amorphous SiO2 with a surface OH density of 4.1 nm⁻², band of the Si-O stretch of O bonded to Hf and Si (mixed with the antisymmetric Hf-O stretch of O bonded to Hf and Si; the lower in wavenumber of 2 such; one mode per cell) at the reacting site after the step (O)2HfCl2* + H2O → (O)2HfCl(OH)* + HCl (earlier: HfCl4 binds at O-H and loses Cl as HCl, then the grafted group loses Cl as HCl to another O-H), computational cell 1.5 nm² in area by r2SCAN+rVV10 (remark: not checked against measurements; one small patch, and a learned potential made the glass; the product may have lower forms) -> out-of-plane IR intensity per cell 66 km/mol